First-principles data

At the TASK level, C_Si + H near the 4H-SiC/SiO2 interface (polar faces) (1.4 Å from the SiO2/4H-SiC(000-1) C-face interface (interface 2), on the 4H-SiC side) (remark: one site in one model; the same calculation in HSE06 missed its lab check) shows an E(+1/0) − E_V in terms of the 4H-SiC valence band edge of 1.39 eV and an E(0/-1) − E_V in terms of the 4H-SiC valence band edge of 2.41 eV.